Computed values

cubic ZrFeRhGa [F-43m, no. 216], neutral antisite zirconium on the gallium sublattice (Zr_Ga), 32-atom host supercell, chemical potentials taken from the elemental phases / WC (remark: doubtful: it includes the strain energy of another functional's geometry) / formation energy 0.90 eV
trigonal Mg₃LaAl₈ [P3m1, no. 156] / SG4 / bulk modulus 67 GPa
Au4Si [C2221], (001) surface, 11.7 Å film / HSE06 hybrid DFT / calculated band gap 0.00 eV
monoclinic Zr₃Sc₅Pb₈ [Cm, no. 8] / r2SCAN meta-GGA / density of states within about 0.4 eV of the Fermi level 0.549 states/eV per atom / energy of mixing from ScPb and ZrPb in the Pnma structure -3.481 meV/atom
tetragonal NiBi₄ [P4/nbm, no. 125] / HSE06 hybrid DFT (remark: doubtful: it includes the strain energy of another functional's geometry) / formation energy 0.05 eV/atom
monoclinic Ta₂Te₃ [P2₁/m, no. 11], two-dimensional crystal, 1L nanosheet / HSE06+D3(BJ) (remark: doubtful: it includes the strain energy of another functional's geometry) / formation energy -0.16 eV/atom
hexagonal Sc₃Rh₂In₄ [P-6, no. 174], cadmium substituting for indium (Cd_In) (12-fold site), substitution level 1/12 / optB88-vdW / density of states within about 0.4 eV of the Fermi level 0.575 states/eV per atom
monoclinic ZrTiN [C2/m, no. 12] / r2SCAN+rVV10 / formation energy -1.42 eV/atom